Calculated properties

* sapphire (Al₂O₃), pair made of a magnesium substitutional on aluminum and an yttrium substitutional on aluminum (Mg_Al–Y_Al), q = 0, S = 1/2, approximately C1 symmetry: HSE06 summed spin population Σρ(Al) -0.01 electrons, summed spin population Σρ(Mg) 0.00 electrons, summed spin population Σρ(O) 1.01 electrons, summed spin population Σρ(Y) 0.01 electrons
* sphalerite-structure AlN:(Be,Sn) with 4.17 at.% Be and 4.17 at.% Sn relative to all cations, fully relaxed, single Al₄₄Be₂Sn₂N₄₈ SQS: r²SCAN+rVV10 (remark: not checked against measurements) total energy difference with respect to the wurtzite phase 53.1 meV per formula unit
* bare, unpassivated NiSi(010) (space group No. 62, Pnma setting, b shortest), surface Ni atom (bonded to 4 Si, and to Hf of the adsorbate; 0.1 Å below the adsorbate-free surface's top heavy atom) beside intact adsorbed Hf(NMe2)4, surface coverage 0.44 nm⁻²: r²SCAN ΔSCF on r²SCAN+rVV10 geometries (remark: its lab check passed, but had no case like this; the thin slab distorts; the surface is metastable, as it has a lower form; partly dissociated, with a bond stretched by over 18%; its calibration, in a metal, may not carry over) Ni 2p3/2 core-level binding energy (CLBE, Fermi-level reference, aligned to one measured peak) 853.08 eV
* single Bi atom adsorbed on monolayer WSe₂: PBEsol (remark: the same calculation in r2SCAN+rVV10 missed its lab check on metal adatoms; a closer site of lower spin may have been missed) Eb of the adatom relative to the free atom (negative = bound) -0.260 eV
* amorphous In-Zn oxide (In:Zn = 1:5), O atom (bonded to 1 In and 3 Zn at 1.97 to 2.09 Å), defect-free, quenched sample 6: r²SCAN with semicore states (remark: such values missed their lab check; a learned potential made the glass) ¹⁷O quadrupole coupling C_Q (eQV_zz/h) -2.21 MHz
* a 3-atom Ru cluster on bare monoclinic WO3(001), lowest form found, unreacted with the surface: r²SCAN+rVV10 (remark: this method missed its lab check; an atom lies within the surface; may include a change of the surface itself) dissociation energy for loss of one atom as an isolated adatom 0.63 eV
* an O vacancy with 2 N in place of 2 O beside it near the interface of monoclinic HfO2(001) on amorphous SiO2, 0.2 Å into the monoclinic HfO2 from interface 1: r²SCAN (remark: one site in one model; involves a charge at which two N have bonded as N2 or its anion; the defect moves or rebonds away from this site; includes a wider rearrangement of the stack; its depth differs with its charge; the same calculation in HSE06 missed its lab check) height of the +6/+2 charge-state transition level above the valence band maximum of monoclinic HfO₂ 1.44 eV
* SiCl₄ adsorbed on F-precovered (16.3 nm⁻²) Si-terminated NbSi₂(101̄2), surface cell area 1.53 nm²: rev-vdW-DF2 (remark: the surface itself rearranges; the layer rearranges into a lower form than its reference; the layer has a lower arrangement that the search missed; may include a further rebuilding of the surface) q_Bader(ads) 0.03 e, work function shift upon adsorption -0.06 eV, ω_max of the adsorbate (harmonic) 594 1/cm
* amorphous In-Ga-O with In:Ga = 2:1, O atom (bonded to 3 In and 1 Ga; to 2 In and 1 Ga without the defect; 2.82 Å from the defect) at an O vacancy holding one H (charge +1; as H on metal; the missing O was bonded to 2 In and 2 Ga; nearest metals In at 1.9 Å, Ga at 2.0 Å, In at 2.1 Å, Ga at 2.9 Å and Ga at 3.6 Å): r²SCAN (remark: not checked against measurements; a learned potential made the glass; includes a lasting rearrangement of the glass; without the cell's charged background, about 0.2 eV higher per unit of positive charge; with the core hole its sign may differ) O 1s binding energy shift in the initial-state approximation, relative to the O mean in the pristine film -0.12 eV, O 1s binding energy shift without final-state effects, relative to the same atom in the absence of the defect 0.07 eV
* Pd₂Si [P6̄2m, #189], In impurity, chemical-potential range limited by precipitation of the pure elements or by vacancies forming spontaneously, without other compounds as competing phases: RPBE on r²SCAN geometries (remark: the same calculation in r2SCAN missed its lab check; this route is in doubt) Pd-rich equilibrium activation enthalpy of diffusion via V_Pd, with its most stable site as the zero of energy 4.97 eV, activation energy for Pd-vacancy-mediated diffusion at equilibrium under Si-rich conditions, referenced to the most stable site 1.33 eV
* GaN (101̄0) surface, otherwise clean, reaction NH3(g) + CH3* → NH2* + CH4(g) (exchange with a surface group; the molecule's H atom bonds to the surface group's C atom, and the rest of the molecule stays on the surface) at a surface B atom next to N, N-H at a neighbouring site, 1.32 nm² periodic surface cell: RPBE//r²SCAN+rVV10 (remark: not checked against measurements) ΔE‡ (from the adsorbed state) 1.83 eV, TS energy vs. separated reactants 0.83 eV, reverse activation barrier measured from the adsorbed final state 1.53 eV
* wz-ZnO:Na,Y with 16.7% Na and 16.7% Y as percentages of all cation sites, fully relaxed, single Zn₃₂Na₈Y₈O₄₈ SQS: PBEsol (remark: not checked against measurements) a-axis lattice parameter 3.394 Å, c lattice parameter 5.171 Å
* ferroelectric LiTaO3 [R3c], Cd on Ta's site: DD-RSH-CAM (remark: this charge state isn't settled) Cd–O nearest-neighbour bond length for charge -2 2.14 Å, off-center displacement of Cd (charge state -2) 0.05 Å, Cd–O nearest-neighbour bond length for charge -3 2.15 Å, off-center displacement of Cd (charge state -3) 0.04 Å
* GaAs, pair made of a nitrogen substitutional on arsenic and a silicon substitutional on gallium (N_As–Si_Ga), charge 0, spin 1/2, about Cs symmetry, nucleus: Ga with 4 As at 2.45 to 2.48 Å, 7.59 Å from the atom with the most spin, mean of 2 alike: PBEsol on HSE06 geometries (remark: this charge is never the stable one; probably depends on the cell's size) spin density integrated over the atom's Voronoi cell 0.017 electrons
* an N dangling bond (backed by two Si) with added H near the interface of Si3N4 on the polar faces of GaN, 2.5 Å into the amorphous Si3N4 from interface 2, the N face, (000-1), of GaN against Si3N4: HISS (remark: one site in one model; shallow levels aren't counted; a lower structure may be missing; a form with H as a separate proton is probably lower) charge state with the lowest formation energy at every Fermi level in the GaN gap 0.00 e
* N vacancy near the interface of SiO2 on Si3N4 (model 2), 1.2 Å deep in amorphous Si₃N₄ measured from interface 2, site bonded to 3 Si atoms, Fermi level at its own VBM, N₂ molecules as reservoir: HSE06 (remark: one site in one model; not checked against measurements) formation energy for a defect charge of 0 4.69 eV, formation energy for a defect charge of -1 6.07 eV
* third transition state in the aqueous cleavage of the Hf-O bond of Hf(OH)3-OTi(OH)3 (a cluster model of doped or mixed HfO2) by H2O2 (keeping its O-O bond), 3 further explicit waters, etchant at 1 mol/L, a path on which the metal first binds the new group; at this point: 2 H transfers: ωB97M-V/SMD//B3LYP-D4 Hf(central)–O(leaving) Wiberg index 0.44, IAO charge on the central Hf atom 1.67 e, net atomic charge of the leaving O from IAO population analysis -0.79 e
* uncoated ZrN(100) substrate, ordered monolayer of the amine C12H27N (R-NH2 → RNH2*, R = dodecyl), areal density 3.18 nm⁻², 1-molecule supercell: optB88-vdW on rev-vdW-DF2 geometries (remark: not checked against measurements; noisy by about 0.05 eV) WF of the uncoated surface 2.70 eV
* the aqueous cleavage of the Ga-N bond of Ga(OH)F(H2O)-NHGa(OH)2(H2O) (a cluster model of GaN) by HCl, 3 further explicit waters, etchant at 1 mol/L, its parts already together, a path on which the metal first binds the new group: ωB97M-V/C-PCM//B3LYP-D4 (remark: this method missed its lab check; the change with temperature is unreliable; the metal has fewer neighbors than in many solids, so may react far more easily than its film; the metal may hold too few waters; ωB97M-V's barriers on metals are below measured ones; forms with a further bridge, which can be much lower, were left out) log10 of the Eyring rate constant per bond (s⁻¹) at 80 °C and 1 M preassociated etchant 5.9
* ordered Mg₀.₇₅Cd₀.₂₅Te [P4̄3m, #215], tin substitutional on tellurium (Sn_Te), atomically ordered alloy, growth limit most favourable to defect formation, tin and tellurium chemical potentials of 0 and -1.03 eV, respectively, measured from the elements: r²SCAN+rVV10 with HSE06 band edges (remark: not checked against measurements) defect formation energy at the valence band maximum (q = +3) 0.67 eV, defect formation energy at the valence band maximum (q = +2) 0.74 eV, defect formation energy at the valence band maximum (q = +1) 1.81 eV, defect formation energy at the valence band maximum (q = 0) 2.60 eV, defect formation energy at the valence band maximum (q = -1) 4.33 eV, defect formation energy at the valence band maximum (q = -2) 6.79 eV
* the aqueous cleavage of the Si-Si bond of Si(OH)-Si at a corner of a ten-atom cage cut from silicon and capped with H, as on a (111) face (a cluster model of silicon) by water (helped by H3PO4), 3 further explicit waters, etchant at 1 mol/L, associative path: ωB97M-V/SMD//B3LYP-D4 (remark: this method missed its lab check) Gibbs energy change ΔG for forming the prereaction complex from the separated reactants at 25 °C 9.8 kJ/mol, G(TS1) − G(separated reactants) for Si–O bond formation with H transfer at 25 °C 90.0 kJ/mol, relative free energy ΔG of the adduct IM1 at 25 °C (separated reactants taken as zero) 89.1 kJ/mol, free energy of intermediate 2, with the bond cleaved and a new group on the centre, relative to the isolated reactants at 25 °C 102.6 kJ/mol, relative free energy of the product complex (PC) at 25 °C, with the sum of the isolated reactants set to zero -52.1 kJ/mol
* (NH₂ + H)/Si(100)-(2×1) (one pair on each dimer, every NH₂ on the same side of the row), etch step (*Si)2(*SiH)Si(NH2) + HCl(g) → (*Si)2(*SiH)SiCl + NH3(g) (HCl replacing NH2), 1.18 nm² surface cell: rev-vdW-DF2//r²SCAN+rVV10 (remark: not checked against measurements) energy of the separated products relative to the separated reactants -0.70 eV, reaction energy before product desorption (relative to isolated reactants) -0.96 eV, desorption energy of the gas-phase product 0.26 eV
* 6-layer stack of BN in Ab Bc Ca Ab Ca Ab stacking, site letters run upward through the stack, cations lowercase and anions uppercase: r²SCAN+rVV10 (remark: not checked against measurements) VBM at K relative to the vacuum level above -5.729 eV, layer-projected weight of the valence band maximum (VBM) on layer 1 from the bottom 100 %, layer-projected weight of the valence band maximum (VBM) on layer 2 from the bottom 0.00 %, layer-projected weight of the valence band maximum (VBM) on layer 3 from the bottom 0.00 %, layer-projected weight of the valence band maximum (VBM) on layer 4 from the bottom 0.00 %, layer-projected weight of the valence band maximum (VBM) on layer 5 from the bottom 0.00 %
* Ti segregant at the Σ11 (332)[11̄0] STGB in fcc Al, one impurity atom per 1.12 nm²: r²SCAN (remark: not checked against measurements; may depend on the cell's size) ΔE_seg,FS from substitutional bulk Al, solute in as-cleaved position, negative if bound 0.44 eV